Simulation summary

When the etch step (*Si)(*SiH)2Si(OH) + HF(g) → (*Si)(*SiH)SiF(OH) + *SiH2 (HF breaking the Si-Si chain bond) on Si(110) surface with each topmost Si atom bonded to one H atom (1.25 nm² cell) is calculated with transition-state theory on RPBE//r2SCAN+rVV10 (remark: r2SCAN+rVV10 missed its lab check on barriers), the log₁₀ of the barrier-crossing rate (s⁻¹ per free site) from the gas phase at 25 °C and 1 Torr is -25.0, the log₁₀ of the barrier-crossing rate (s⁻¹ per free site) from the gas phase at 250 °C and 1 Torr is -13.1, the log₁₀ of the barrier-crossing rate (s⁻¹ per free site) from the gas phase at 600 °C and 1 Torr is -6.7, the log10(k/s⁻¹) for barrier crossing from the adsorbed state at 25 °C is -18.7 and the log10(k/s⁻¹) for barrier crossing from the adsorbed state at 250 °C is -5.6.

When the etch step (*Ge)Ge(OH)3 + H2O(g) → *GeH + Ge(OH)4(g) (H2O breaking the last Ge-Ge back bond; once the site has reacted with 2 H2O) on H-terminated Si0.5Ge0.5(100)-(2×1) surface with one H per dimer atom (1.22 nm² cell) is calculated with transition-state theory on r2SCAN+rVV10 (remark: this method missed its lab check on barriers; one random arrangement of the alloy), the log10 r (r in s⁻¹ per free site) from the gas phase at 1 Torr, 25 °C is -18.7, the log10 r (r in s⁻¹ per free site) from the gas phase at 1 Torr, 250 °C is -10.0, the log10 r (r in s⁻¹ per free site) from the gas phase at 1 Torr, 600 °C is -5.3, the log10(k/s⁻¹) from the adsorbed state at 25 °C is -15.5, the log10(k/s⁻¹) from the adsorbed state at 250 °C is -3.9 and the log10(k/s⁻¹) from the adsorbed state at 600 °C is 2.2.

When the etch step (*O)SiF3 + CH3F(g) → *OCH3 + SiF4(g) (CH3F breaking the last Si-O back bond; once the site has reacted with 1 HF) on a-SiO2 with 4.1 F atoms/nm² (at the Si that starts bonded to F at 1.56, F at 1.57, F at 1.57 and O at 1.61 Å, whose 1.61 Å bond breaks, 1.45 nm² cell) is calculated with transition-state theory on RPBE//r2SCAN+rVV10 (remark: r2SCAN+rVV10 missed its lab check on barriers; one patch of a glass that a learned potential made; one site of one small amorphous model; the surface is metastable, as it has a lower form), the log₁₀ of the barrier-crossing rate (s⁻¹ per free site) from the gas phase at 25 °C and 1 Torr is -47.5, the log₁₀ of the barrier-crossing rate (s⁻¹ per free site) from the gas phase at 250 °C and 1 Torr is -26.5 and the log₁₀ of the barrier-crossing rate (s⁻¹ per free site) from the gas phase at 600 °C and 1 Torr is -15.1.